| Formula | Space group | System | Method | Result |
|---|---|---|---|---|
| KNaCdS2 | P2/c | on the lattice of KAgCdS2 | r2SCAN meta-GGA | average nearest-neighbour interatomic distance 2.640 Å; average Na-site bond length (2 nearest neighbors) 2.482 Å |
| CuIn$_{4}$AlS$_{8}$ | P-42m | - | r2SCAN meta-GGA | calculated minimum direct band gap 0.931 eV |
| RbKH$_{2}$ | R3m | - | r2SCAN meta-GGA | E$_{form}$ -0.25 eV/atom |
| YGaSi$_{2}$ | P4/mmm | - | MS-B86bl | volume 18.3 Å^3/atom |